Task: estimate the r²SCAN result for Al4Co3Ru [P4/mmm, tetragonal].
Answer: compression modulus 202 GPa

Task: estimate the GGA-PBEsol result for InGa3Sb2As2 [P3m1] (+1.2% uniaxial strain along [1-100]).
Answer: energy relative to the unstrained structure 0.901 meV per atom and uniaxial stress (tension positive) 0.955 GPa